Simulation summary

gas-phase dissociative ionization e⁻ + Al(iBu)2 → Al(iBu)⁺ + iBu + 2 e⁻ | PBE0-D3(BJ)//ωB97X-D3(BJ) (remark: not checked against measurements) | thermochemical threshold at 0 K 8.88 eV
amorphous multicomponent oxide with In, Ga and Zn cations in a mole ratio of 2:1:3, O atom (neighbours Ga at 1.86 Å (which has 4 O), Zn at 2.11 Å (4 O), Zn at 2.13 Å (4 O), In at 2.19 Å (5 O); 2.4 Å from the defect) at an O vacancy holding one H (charge +1; as H on metal; the missing O was bonded to 2 In, 1 Ga and 1 Zn; nearest metals In at 2.1 Å, In at 2.3 Å, Ga at 2.3 Å, Zn at 3.0 Å and Zn at 3.4 Å) | DFT (r2SCAN) (remark: not checked against measurements; a learned potential made the glass; without the cell's charged background, about 0.2 eV higher per unit of positive charge; with the core hole its sign may differ) | ΔEB(O 1s, initial state) with respect to the pristine-film O average 0.54 eV | initial-state oxygen 1s core-electron binding energy minus that of the same atom without the defect 0.43 eV
GaN (wurtzite), Zn content 12.5% and Hf content 12.5% of cation sites, fully relaxed, single Ga36Zn6Hf6N48 SQS, single domain | hybrid DFT (HSE06) (remark: not checked against measurements) | piezoelectric tensor component e33 1.42 C m⁻² | piezoelectric tensor component e31 -0.55 C m⁻² | piezoelectric tensor component e15 -0.25 C m⁻² | effective piezoelectric stress coefficient e31,f of a clamped film -1.09 C m⁻²
OH-terminated amorphous Al2O3 (7.2 OH nm⁻²), full inhibitor layer of ethanol (bound by EtOH + OH* → C2H5O* + H2O), in-plane cell area 1.11 nm², areal density of 5.4 molecules/nm² | r²SCAN+rVV10 (remark: this method missed its lab check on layers' densities and losses; one patch of a glass that a learned potential made; the slab has a lower form) | layer-averaged reaction energy per molecule -0.06 eV | reaction energy for returning the most weakly bound molecule to the layer 0.07 eV
CCH2CH2CCCH2CHC* fragmentation step giving CH2CCCH2CHC* + CH2C* on an Ir(211) slab | harmonic transition-state theory on optB88-vdW//rev-vdW-DF2 (remark: the same calculation in rev-vdW-DF2 missed its lab check on barriers) | log10 of the forward rate constant in s⁻¹ at 200 °C -2.8 | log10 of the forward rate constant in s⁻¹ at 300 °C 0.1 | log10 of the forward rate constant in s⁻¹ at 400 °C 2.3 | log10 kb (s⁻¹ per site, unit coverages) at 300 °C 0.3
Si(100)-(2×1) surface with one NH2 and one H per dimer and all NH2 groups aligned on one side of the row, reaction N-H* + SiMe3(NMe2) → N-SiMe3* + HNMe2 (SiMe3(NMe2) = (dimethylamino)trimethylsilane), in-plane cell area 1.18 nm², pressure of the gas 10 Pa | transition-state theory on HSE06-D3(BJ)//r²SCAN+rVV10 (remark: r2SCAN+rVV10 missed its lab check on sticking probabilities) | Arrhenius activation energy for reaction from the adsorbed state (250 °C) 1.29 eV | common logarithm of the forward reaction rate coefficient (per second, from the adsorbed state) at 250 °C -1.8 | base-10 logarithm of the reverse rate coefficient in s⁻¹ at 250 °C -4.1 | log10 of the reactive uptake coefficient at 250 °C -14.3
Ta(110) whose terrace holds 3.3 Cl atoms per nm², etch step *TaO + *Cl → TaOCl(g) (the Ta is an adatom, and takes Cl from the terrace), cell area 1.23 nm² | RPBE//r²SCAN+rVV10 (remark: not checked against measurements; a higher saddle may lie on the way; its electronic state is in doubt; the open-shell product is less sure) | highest overall barrier between any state and a later state, with the desorption step counted 4.21 eV
bare TiN(100), reaction triazole → C2H3N3* (with its ring open; triazole = 1,2,4-triazole), 1.16 nm² cell | r²SCAN+rVV10 | N-N distance at the transition state, for a bond that the reaction breaks 1.80 Å | lower bound on the imaginary frequency of the transition state 806 cm-1
gas-phase reaction [LaCl3]2 → 2 LaCl3 | a collision-limit estimate on r²SCAN-D4//PBE0-D3(BJ) (remark: not checked against measurements) | upper bound on log10(k∞/s⁻¹) at 200 °C -1.2 | upper bound on log10(k∞/s⁻¹) at 300 °C 2.4 | upper bound on log10(k∞/s⁻¹) at 400 °C 4.9
zinc-blende GaP, Ga_i, charge 0, spin 1/2, about Cs symmetry, nucleus: Ga with 4 P at 2.33 to 2.38 Å, 2.93 Å from the atom with the most spin | DD-PBE0 on HSE06 geometries (remark: this charge is never the stable one; the state is in doubt; the isotropic part lacks core polarization) | gallium-69 contact hyperfine constant 76.1 MHz | anisotropic part (A∥ − a_iso)/2 of the ⁶⁹Ga hyperfine interaction 0.75 MHz
NMe3 adsorbed on Ru(0001), with a quarter layer of O in hcp hollows (2×2), adsorbed without dissociation, 0.99/nm² | r²SCAN+rVV10 | shortest adsorbate–surface N–Ru distance 2.41 Å | maximum adsorption-induced C–N bond length change 0.030 Å
the reaction HMe-amd* → Me-amd* + H* on Sc/Si-terminated ScSi(010) (axes c < a < b), HMe-amd: N,N'-dimethylacetamidine, Me-amd: N,N'-dimethylacetamidinate | harmonic transition-state theory on rev-vdW-DF2 (remark: this method missed its lab check on barriers; the program warned about an electronic state) | log10 of the forward rate constant in s⁻¹ at 200 °C 11.1 | log10 of the forward rate constant in s⁻¹ at 300 °C 11.6 | log10 of the forward rate constant in s⁻¹ at 400 °C 12.0 | log10 kb (s⁻¹ per site, unit coverages) at 300 °C -1.2 | base-10 logarithm of the reactive sticking coefficient at 300 °C 0.0
gas-phase reaction CH3C(O)OH + cyclo[CH2SiH2CH2SiH2] → CH3SiH2CH2SiH2OC(CH3)O, second reactant: a molecular model of a carbosilane ring of two Si; surface modeled: a low-k organosilicate | transition-state theory with Eckart tunneling on PBE0-D3(BJ)//ωB97X-D3(BJ) (remark: not checked against measurements) | decadic logarithm of the reaction rate constant in cm³ per molecule per second at 100 °C in the high-pressure limit -27.6 | decadic logarithm of the reaction rate constant in cm³ per molecule per second at 200 °C in the high-pressure limit -25.0 | decadic logarithm of the reaction rate constant in cm³ per molecule per second at 300 °C in the high-pressure limit -23.3 | decadic logarithm of the reaction rate constant in cm³ per molecule per second at 400 °C in the high-pressure limit -22.1
Si2N2O in Cmc21, interstitial H next to interstitial H, charge +1, spin 1/2, about C1 symmetry, nucleus: H with 1 H at 1.52 Å, part of the defect and with the most spin | hybrid DFT (HSE06) (remark: this charge is never the stable one) | ¹H A-tensor principal component of least magnitude 1355 MHz | median-magnitude eigenvalue of A(¹H) 1358 MHz | largest-magnitude eigenvalue of A(¹H) 1368 MHz
intermediate of the gas-phase ligand exchange Rh(C2H4)2Cp + Al(CH3)3 → Rh(C2H4)2(CH3) + Al(CH3)2Cp, spin singlet, original and newly formed bonds coexisting | PW6B95-D3(BJ)//ωB97X-D3(BJ) (remark: not checked against measurements) | H_rel (298 K, separated reactants as zero) 23.7 kJ/mol
I atom transfer from adsorbed SiI3N(CH3)2 to the Si-terminated C54-TiSi2(111) surface, leaving SiI2N(CH3)2* | RPBE//rev-vdW-DF2 (remark: not checked against measurements) | ΔE of reaction with adsorbates at infinite separation -1.01 eV
gaseous SiH2(NCO), name: dihydrido(isocyanato)silicon | ωB97X-D3(BJ) | Hirshfeld charge on Si 0.33 e | Hirshfeld charge q(H) per atom -0.06 e | Hirshfeld charge on the isocyanato ligand -0.21 e | unpaired spin population on silicon from Hirshfeld analysis 0.77 | unpaired spin population on each hydrogen from Hirshfeld analysis 0.06 | Hirshfeld spin population on the isocyanato ligand 0.12
gas-phase reaction RuCp(dmpd) + H2 → RuCpH + Hdmpd, dmpd: 2,4-dimethylpentadienyl | ωB97M-V//PBE0-D3(BJ) (remark: not checked against measurements; the saddle lies below the separated products; oxidative addition wasn't searched) | apparent enthalpy barrier of the single step at 298 K, relative to infinitely separated reactants 191.4 kJ/mol | ΔG‡ (298 K, 1 bar), one step, relative to separated reactants 225 kJ/mol | ΔG‡ (500 K, 1 bar), one step, relative to separated reactants 249 kJ/mol | ΔG‡ (700 K, 1 bar), one step, relative to separated reactants 274 kJ/mol
the reaction SiCl3N(CH3)2* → N(CH3)2* + SiCl3* on Ni-terminated δ-Ni2Si(100) (axes b < a < c) | optB88-vdW//rev-vdW-DF2 (remark: the same calculation in rev-vdW-DF2 missed its lab check; DFT didn't follow the whole path) | forward activation barrier from the adsorbed reactant 0.93 eV | ETS relative to the gas-phase reactant -0.58 eV
interstitial H near the interface of SiO2 on Si(001) (model 2), 7.3 Å into the Si from interface 1, bonded to 2 Si at charge +1, bonded to 1 Si at charge -1, Fermi level at the VBM of Si, against H2 molecules | HISS (remark: one site in one model; its depth differs with its charge; not checked against measurements) | defect formation energy in charge state -1 2.82 eV
the reaction HfNCl2* → HfCl2* + N* on Hf/N-terminated HfN(100) | optB88-vdW//rev-vdW-DF2 (remark: this method puts whole depositions too far uphill; the program warned about an electronic state) | ΔE of reaction with adsorbates at infinite separation 2.29 eV
AlN (wurtzite), Zn content 8.33% and Si content 8.33% of cation sites, (0001) epitaxial film, biaxial strain of -3%, alloy modelled by one Al40Zn4Si4N48 SQS, spatially uniform P reversal passing through hexagonal BN-like layers | r²SCAN+rVV10 (remark: this method missed its lab check; real films switch at far lower fields) | forward intrinsic coercive field (maximum-slope estimate from the switching path) 55.5 MV/cm | intrinsic Ec from the steepest slope of the path (backward) 56.4 MV/cm
(100) surface of β-ZrF4, reaction Zr* + 4 F* + 2 NH3(g) → Zr vacancy + ZrF4(NH3)2(g) at a top Zr atom (originally bonded to 6 F), cell area 1.54 nm² | ωB97M-V//r²SCAN+rVV10 (remark: not checked against measurements) | energy of the overall reaction per atom removed 1.59 eV
F_i in a-In-Ga-O (In:Ga = 3:1), mean over sites, EF = E_CBM, vs. ½F2 | hybrid DFT (HSE06) (remark: a learned potential made the glass; not checked against measurements) | formation energy in charge state -1 -2.63 eV